First-principles data

BaCo3O6 (space group C2/m), at 300 K / r2SCAN+U / median v_g (heat carriers, highest-κ direction): 3.8 km s⁻¹ / median τ of heat-carrying phonons along the κ_max direction: 6.3 ps
1T-Gd2CCl2 (space group P-3m1), T/K = 600 / r2SCAN+rVV10 / median heat-carrier speed in the least thermally conductive direction: 1.9 km s⁻¹ / median τ_ph (heat carriers, lowest-κ direction): 59 ps
ZnMnTeO6 (space group P-31c), at 300 K / r2SCAN+U / median v_g (heat carriers, highest-κ direction): 3.0 km s⁻¹ / median τ of heat-carrying phonons along the κ_max direction: 10 ps
orthorhombic LaGaOSe2 (space group Pca21), T/K = 300 / r2SCAN meta-GGA / median v_g (heat carriers, highest-κ direction): 1.5 km s⁻¹ / median τ of heat-carrying phonons along the κ_max direction: 17 ps
tetragonal ThAgPO (space group P4/nmm), T/K = 600 / r2SCAN meta-GGA (remark: These force constants put the top of the spectrum at 499 cm⁻¹, where frozen waves give 563, so the fit is doubtful) / median v_g (heat carriers, highest-κ direction): 1.8 km s⁻¹ / median τ of heat-carrying phonons along the κ_max direction: 2.3 ps
tetragonal SrGaAlSe4 (space group P4/nbm), T/K = 600 / r2SCAN+rVV10 / median heat-carrier speed in the least thermally conductive direction: 1.3 km s⁻¹ / median τ_ph (heat carriers, lowest-κ direction): 5.9 ps
Y2AgZnAs2O2 (space group P-4m2), at 300 K / r2SCAN meta-GGA / median v_g (heat carriers, highest-κ direction): 2.0 km s⁻¹ / median τ of heat-carrying phonons along the κ_max direction: 1.1 ps
Ba2OI2 (space group Ibam), at 600 K / r2SCAN+rVV10 / median v_g (heat carriers, highest-κ direction): 1.5 km s⁻¹ / median τ of heat-carrying phonons along the κ_max direction: 2.0 ps
orthorhombic Al5Sb3Te3 (space group Pmm2), T/K = 600 / r2SCAN+rVV10 / median v_g (heat carriers, highest-κ direction): 1.5 km s⁻¹ / median τ of heat-carrying phonons along the κ_max direction: 12 ps
monoclinic Fe(PO4)F (space group C2/c), T/K = 300 / r2SCAN+U / median v_g (heat carriers, highest-κ direction): 2.6 km s⁻¹ / median τ of heat-carrying phonons along the κ_max direction: 4.6 ps
orthorhombic Cs2P2S6 (space group Immm), T/K = 300 / r2SCAN+rVV10 / median heat-carrier speed in the least thermally conductive direction: 1.2 km s⁻¹ / median τ_ph (heat carriers, lowest-κ direction): 7.6 ps
monoclinic MnZrSe3 (space group P21/m), T/K = 600 / r2SCAN+rVV10 / median heat-carrier speed in the least thermally conductive direction: 1.4 km s⁻¹ / median τ_ph (heat carriers, lowest-κ direction): 5.8 ps
KGe3As3 (space group Pnma), at 300 K / r2SCAN+rVV10 / median v_g (heat carriers, highest-κ direction): 1.7 km s⁻¹ / median τ of heat-carrying phonons along the κ_max direction: 11 ps
K2B2Se7 (space group C2/c), at 600 K / r2SCAN+rVV10 / median heat-carrier speed in the least thermally conductive direction: 1.0 km s⁻¹ / median τ_ph (heat carriers, lowest-κ direction): 7.9 ps
K2Ti4O9 (space group C2/m), at 300 K / r2SCAN meta-GGA / median heat-carrier speed in the least thermally conductive direction: 2.4 km s⁻¹ / median τ_ph (heat carriers, lowest-κ direction): 9.8 ps
BaSn2O3 (space group Cmcm), at 300 K / r2SCAN meta-GGA / median heat-carrier speed in the least thermally conductive direction: 1.4 km s⁻¹ / median τ_ph (heat carriers, lowest-κ direction): 5.9 ps
orthorhombic SrCaZnP2 (space group Cmc21), T/K = 600 / r2SCAN meta-GGA / median v_g (heat carriers, highest-κ direction): 2.0 km s⁻¹ / median τ of heat-carrying phonons along the κ_max direction: 2.6 ps
KCu2VS4 (space group Ama2), at 300 K / r2SCAN meta-GGA / median heat-carrier speed in the least thermally conductive direction: 1.3 km s⁻¹ / median τ_ph (heat carriers, lowest-κ direction): 11 ps
orthorhombic Cs2NaYSb2 (space group Ibam), T/K = 300 / r2SCAN+rVV10 / median v_g (heat carriers, highest-κ direction): 1.2 km s⁻¹ / median τ of heat-carrying phonons along the κ_max direction: 14 ps
rhombohedral Sr3FeScO6 (space group R-3c), T/K = 300 / r2SCAN+U / median v_g (heat carriers, highest-κ direction): 3.2 km s⁻¹ / median τ of heat-carrying phonons along the κ_max direction: 2.8 ps
tetragonal AgGa2AsSe2 (space group I-4m2), T/K = 300 / r2SCAN+rVV10 / median heat-carrier speed in the least thermally conductive direction: 1.4 km s⁻¹ / median τ_ph (heat carriers, lowest-κ direction): 25 ps
rhombohedral YBiTe3 (space group R3m), T/K = 600 / r2SCAN+rVV10 / median v_g (heat carriers, highest-κ direction): 1.1 km s⁻¹ / median τ of heat-carrying phonons along the κ_max direction: 10 ps
trigonal SrGeIrO6 (space group P-31c), T/K = 600 / r2SCAN meta-GGA / median heat-carrier speed in the least thermally conductive direction: 1.9 km s⁻¹ / median τ_ph (heat carriers, lowest-κ direction): 6.6 ps
hexagonal gallium telluride, T/K = 300 / r2SCAN+rVV10 / median heat-carrier speed in the least thermally conductive direction: 0.80 km s⁻¹ / median τ_ph (heat carriers, lowest-κ direction): 94 ps